Calculated properties

According to RPBE//rev-vdW-DF2, the reaction Ta(NH2)Br* → TaBr* + NH2* on N-terminated ε-TaN(10-11) (remark: this method puts whole depositions too far uphill) has a reaction energy E_rxn, non-interacting separate adsorbates of -0.06 eV. According to PBE0-D3(BJ)/SMD//B3LYP-D4 with no outer waters, the aqueous-phase ligand substitution [Mn(H2O)6]²⁺ + C6H4O2²⁻ → [Mn(C6H4O2)(H2O)4] + 2 H2O (ligand, in any protonation state: catecholate) (remark: the same calculation in ωB97M-V/SMD missed its lab check; the method's mean absolute error on like measurements is 8.8 log units) has a log₁₀ K_bind (25 °C) of 22.3. According to harmonic transition-state theory on r2SCAN+rVV10//rev-vdW-DF2, the reaction Mo(CH2CHCH2)Cp(CO)2* → Mo(cyclo[CCHCHCHCH])(CH2CHCH2)(CO)2* + H* on Mo(110) precovered with 4.6 H per nm² (supercell area of 1.75 nm²) (remark: the same calculation in rev-vdW-DF2 missed its lab check on clean surfaces' barriers; the barrier may be far too high, as the path may not begin at the reactant's lowest pose; may be too fast, as any rise to the separated fragments isn't counted) has a log10(reaction probability per collision from the gas) at 300 °C, site blocking by the layer ignored of 0.0. According to RPBE//rev-vdW-DF2, the reaction CCHCHCCHCHCH2CO* → CCHCHCCHCHCHCO* + H* on Rh(211) has an E_TS − E_IS, with the adsorbed reactant as initial state of 0.68 eV. At the LAK on r2SCAN geometries level, an O atom (bonded to 3 In and 1 Ga; 2.74 Å from the defect) at interstitial H (charge +1; as a hydroxyl; nearest metals Ga at 2.3 Å, In at 2.5 Å, In at 2.8 Å, In at 3.1 Å and Zn at 3.2 Å) in amorphous InGaZnO4 generated with a cooling rate of 3 K/ps (remark: such values missed their lab check; a learned potential made the glass) shows a ¹⁷O QCC (C_Q) of -1.67 MHz. According to DFT-PBEsol, LaMg4Cu (No. 189) (structure optimized with r2SCAN) has a specific Sharvin conductance, (0001) plane of 0.596 ×10¹⁵ S/m², a specific Sharvin conductance, (10-10) plane of 0.249 ×10¹⁵ S/m², a specific Sharvin conductance, (11-20) plane of 0.251 ×10¹⁵ S/m² and a specific Sharvin conductance, (10-11) plane of 0.551 ×10¹⁵ S/m². According to PBEsol ΔSCF on r2SCAN geometries, S on N's site next to a vacancy of N in wurtzite AlN (P63mc) (charge 0, atom: S with 4 Al at 2.21 to 2.31 Å, part of the defect) (remark: such values missed their lab check, which had only other elements) has a S 2p core-level binding energy shift relative to substitutional S on the N site in charge state +1 of -0.57 eV. At the harmonic free energies on rev-vdW-DF2 level, atomic Cl adlayer on Si-terminated Mo5Si3(110) (supercell area of 1.01 nm²) (remark: not checked against measurements; rough, and ignores reactions) shows a θ_eq at 200 °C and 10 Pa Cl2 of 9.0 per nm², a θ_eq at 300 °C and 10 Pa Cl2 of 9.0 per nm² and a θ_eq at 400 °C and 10 Pa Cl2 of 7.0 per nm². At the r2SCAN on r2SCAN+rVV10 geometries level, Sc substituting for Ga paired with an N vacancy at the 180° domain wall on (21-30) in wurtzite GaN (kinked IDB*, kink spacing 2½ cells, migrating by kink motion, charge state +1, defect at fractional coordinates (0.333, 0.667, 0) and (0.333, 0.667, -0.5) of the nonpolar parent cell, one defect per 87 Å² of wall) (remark: not checked against measurements; uncorrected for its images' field, which can attract the wall) shows a defect binding energy at the domain wall, where positive values favor binding of 0.417 eV and an energy difference between the two domains (absolute value) of 0.037 eV. At the transition-state theory on r2SCAN+rVV10 level, one N2 molecule in amorphous silicon oxycarbide with 9% C and no H (modelled as Si42C10O64) (at one cell's bottleneck, in a ring of 10 Si, 1 C and 9 O atoms, centred 2.35 Å from the nearest atom of the undisturbed glass, closest contact N to O 2.56 Å) (remark: not checked against measurements; the glass is a bond-switching model; for the intact gas, which may also react with the glass; uncertain by an order of magnitude or more; a real film may be far more permeable) shows a base-10 logarithm of the gas permeability of that cell in mol/(m·s·Pa) at 25 °C in the dilute limit of -26.3, a base-10 logarithm of the gas permeability of that cell in mol/(m·s·Pa) at 200 °C in the dilute limit of -22.1, a base-10 logarithm of the gas permeability of that cell in mol/(m·s·Pa) at 400 °C in the dilute limit of -19.9 and a base-10 logarithm of the gas permeability of that cell in mol/(m·s·Pa) at 900 °C in the dilute limit of -17.6. At the binary-encounter-Bethe (BEB) theory on Hartree-Fock orbitals with an ωB97M-V threshold level, gaseous Hf(SH)2 (name: bis(sulfanyl)hafnium) (remark: not checked against measurements; Hartree-Fock's electronic state may differ from DFT's) shows a total EI cross section (50 eV) of 13.1 Å², a total EI cross section (70 eV) of 13.1 Å², a total EI cross section (100 eV) of 12.1 Å², a total EI cross section (200 eV) of 9.02 Å², a total EI cross section (500 eV) of 5.06 Å² and a total EI cross section (1000 eV) of 3.01 Å². At the r2SCAN+rVV10 level, HF on α-cristobalite SiO2(101) with 4.9 Cl/nm² (coverage 0.61 × 10¹⁴ cm⁻², molecular state) shows a net charge of the adsorbed species by Bader partitioning of -0.03 e and an adsorbate-induced shift of the vacuum level of 0.10 eV. At the ωB97X-D3(BJ) level, gaseous SbH2Cl⁻ (doublet, anion of: chlorodihydridoantimony) shows a net Hirshfeld charge on the Sb atom of -0.17 e, a Hirshfeld (stockholder) charge of each H atom of -0.09 e, a net Hirshfeld charge on the Cl atom of -0.65 e, a Hirshfeld spin density on Sb of 0.78, a Hirshfeld ρ_s per H atom of 0.02 and a Hirshfeld spin density on Cl of 0.19. According to r2SCAN (VASP), substitutional C on the As sublattice at an anti-phase boundary on (110) in GaAs (gallium monoarsenide) (No. 216) (slid along the fault plane from the ideal geometry, net charge -1, vs. the equivalent bulk site) (remark: not checked against measurements; the reference site may not be converged) has a relative energy of the site adjacent to 1 As and 3 Ga atoms at a distance of 1.1 Å from the middle of the fault of 0.116 eV, a segregation energy at a site with 4 gallium neighbours, 3.0 Å from the fault centre of -0.073 eV, a segregation energy at a site with 4 gallium neighbours, 5.0 Å from the fault centre of 0.001 eV and a segregation energy at a site with 4 gallium neighbours, 7.0 Å from the fault centre of -0.058 eV. According to DFT-r2SCAN, Be on Y's site in cubic Y2O3 (Ia-3) (on the 8a site with 6 O neighbours at a mean 2.28 Å) (remark: this charge state isn't settled) has a shortest Be–O separation, defect charge +3 of 1.65 Å, a displacement of Be from the lattice site in charge state +3 of 0.92 Å, a shortest Be–O separation, defect charge +2 of 1.67 Å, a displacement of Be from the lattice site in charge state +2 of 0.83 Å, a shortest Be–O separation, defect charge 0 of 1.60 Å and a displacement of Be from the lattice site in charge state 0 of 1.07 Å. According to DFT-r2SCAN, ruthenium substituting for nickel at the Σ9 (221)[1-10] symmetric tilt grain boundary in CsCl-type NiAl (substitutional at a Ni site 1.3 Å from the GB plane, one solute per 0.74 nm²) (remark: not checked against measurements) has an energy change on moving the solute from a substitutional site in bulk NiAl to the segregation site of 0.66 eV.